Calculated properties

Calculations on triclinic C12H10CuN12 (P-1) (ε_biax = -1.5% in the (001) plane) with PBE0-1/3 yield a computed band-gap energy of 5.7 eV.